DFT results

| Crystal | Space group | Functional | Electric field gradient (EFG) Vzz at lithium nuclei [×10²¹ V/m²] |
|---|---|---|---|
| LiAu5 | Cmmm | r²SCAN | 0.01 |